Crystal & Symmetry & System & Method & Remark & Result & expt. \\
\hline
W$_3$Si$_4$ & I4/mmm, tetragonal & (100) surface, 6.3 Å slab & HSE06 & - & calculated band-gap energy 0.0 eV & - \\
Al$_3$GaN$_3$P & Pm, monoclinic & - & r²SCAN & - & average bond length from Al to its 2 closest atoms 1.929 Å; average bond length from Ga to its 2 closest atoms 1.986 Å & - \\
Ca6Ag16N & Im-3m & Hf substituting for Ca, 1 in 12 & r²SCAN+SOC & doubtful: it includes the strain energy of another functional's geometry & energy of substitution 1.1 eV & - \\
Sr2Pd2Ag & P4/mbm & Pt substituting for Pd, 1 in 12 & r²SCAN & - & density of states within about 0.4 eV of the Fermi energy 0.420 states/eV per atom & - \\
Ga3Al5As8 & Cm & neutral Ga interstitial, 64-atom cell, from the pure elements & r²SCAN & doubtful & energy of formation 3.2 eV & - \\
bismuth cobaltite (BiCoO$_3$) & Pnma, orthorhombic & (100) surface, 10.9 Å slab & HSE06 & - & calculated smallest direct gap 1.835 eV & - \\
ScPd2Ga & P63/mmc & (10-10) surface, 11.1 Å film & optB88-vdW & - & vacuum work function 3.9 eV & - \\
lanthanum lutetium oxide (LaLuO$_3$) & C2/m, monoclinic & - & r²SCAN+D4 & - & average electron effective mass 1.26 m_0 & - \\
Ta$_2$AuAl & Immm, orthorhombic & Pt$_{\mathrm{Au}}$, 1 out of 9 & r²SCAN+D3(BJ)-ATM & - & density of states within about 0.4 eV of the Fermi energy 0.560 states/eV per atom & - \\
Fe$_4$Pd$_4$Ni$_5$ & - & (100) surface slab, roughly 9 angstroms thick, using the ordered phase's crystallographic axes, outermost iron atoms replaced by cobalt & HISS & - & magnetization M 1.3 μB/atom & - \\
Hg$_2$MnTcF$_{12}$ & C2/m, monoclinic & - & rev-vdW-DF2 & doubtful: the cell isn't fully relaxed & magnetization M 0.2 μB/atom & - \\
InGaSb$_2$ & I$\bar{4}$2d, tetragonal & Si$_{\mathrm{In}}$, 1 out of 8 & r²SCAN & - & calculated energy separation between the highest filled and lowest empty states 0.000 eV & - \\
UAsS & I4/mmm, tetragonal & (100) surface, 5.7 Å slab & PBEsol & - & mean distance to the closest neighbouring atom 2.683 Å; slab thickness between the outermost nuclei 5.021 Å; shortest nearest-neighbor distance 2.577 Å & - \\
Au$_4$In$_2$SnSb & I4/mmm, tetragonal & Pb$_{\mathrm{Sn}}$, 1 out of 4 & r²SCAN & - & energy of substitution 0.1 eV & - \\
La2Au3GaAl4 & P-4m2 & Sn substituting for Al (site 2 of 3), 25% Sn & PBEsol & - & density of states within about 0.4 eV of the Fermi energy 0.369 states/eV per atom & - \\
V$_4$Mo$_3$Co & P4/mmm, tetragonal & Hf$_{\mathrm{Mo}}$ (8-fold site), 1 out of 12 & PBEsol & - & density of states within about 0.4 eV of the Fermi energy 0.997 states/eV per atom; spin polarization ratio near the Fermi energy 7.03 %; max. atomic spin moment m$_s$ 0.857 μ_B & - \\
SnHgS$_2$ & R$\bar{3}$m, rhombohedral & (11$\bar{2}$0) surface, 7.3 Å slab & r²SCAN & - & mean distance to the closest neighbouring atom 2.685 Å; slab thickness between the outermost nuclei 7.138 Å; shortest nearest-neighbor distance 2.406 Å & - \\
YCu4Ga & Cmmm & In substituting for Ga, 1 in 6 & r²SCAN+D3(BJ)-ATM & - & density of states within about 0.4 eV of the Fermi energy 0.459 states/eV per atom & - \\
Sc$_3$CoCu$_2$ & Cmmm, orthorhombic & (010) surface, 6.7 Å slab & SevenNet-0 (machine-learned potential) & - & surface energy γ 1.1 J/m² & - \\
FeCo$_4$ & I4/m, tetragonal & - & WC & - & density of states within about 0.2 eV of the Fermi energy 1.148 states/eV per atom; spin polarization ratio near the Fermi energy -75.46 %; max. atomic spin moment m$_s$ 2.703 μ_B & - \\
Zr$_2$Ti$_5$NiSi$_8$ & Pm, monoclinic & neutral V$_{\mathrm{Zr}}$ (5-fold site), 32-atom supercell, referenced to the pure elements & r²SCAN & - & energy of formation 3.5 eV & - \\
Mg$_5$S$_4$Se & I4/mmm, tetragonal & (100) surface, 3.7 Å slab & SG4 & - & ionization potential 4.9 eV & - \\
SrBiO$_2$Cl & P2$_1$/m, monoclinic & (010) surface, 8.4 Å slab & HSE06 & - & electron affinity 1.8 eV & - \\
Ta$_5$WAl$_2$C$_4$ & P$\bar{3}$m1, trigonal & neutral V$_{\mathrm{W}}$, supercell of 48 atoms & BEEF-vdW & - & density of states within about 0.4 eV of the Fermi energy 0.266 states/eV per atom & - \\
Nb$_3$WMo$_6$ & P2$_1$/m, monoclinic & (100) surface, 15.0 Å slab & HSE03 & - & calculated band-gap energy 0.0 eV & - \\
Zr2Ni2GaSb & I-42d & - & PBEsol & - & average volume per atom 18 A^3/atom & - \\
Cu$_4$ZnSn & F$\bar{4}$3m, cubic & Ga$_{\mathrm{Sn}}$, 1 out of 4 & r²SCAN+rVV10 & - & density of states within about 0.4 eV of the Fermi energy 0.306 states/eV per atom & - \\
bismuth niobate (BiNbO$_4$) & C2/c, monoclinic & Sn$_{\mathrm{Nb}}$, 1 out of 4 & r²SCAN & - & calculated widest gap in the density of states around E$_F$ 2.888 eV; calculated energy separation between the highest filled and lowest empty states 0.000 eV & undoped BiNbO4 (phase not stated): band gap = 2.6 eV \\
Y2Pt6P & C2/m & S substituting for P, 16.7% S & HSEsol & - & density of states within about 0.4 eV of the Fermi energy 0.296 states/eV per atom & - \\
GaAlS$_2$Se & Cm, monoclinic & (010) surface, 7.5 Å slab & HISS & - & calculated band-gap energy 3.4 eV & - \\
V$_4$N$_3$ & - & (100) surface slab, approximately 8 Å thick, with Fe on the outermost V sites & PBEsol & - & magnetization M 0.7 μB/atom & - \\
WMoS2Se2 & C2/m & sheet, 1 layer & vdW-DF3-opt2 & doubtful: it includes the strain energy of another functional's geometry & formation energy per atom -0.7 eV/atom & - \\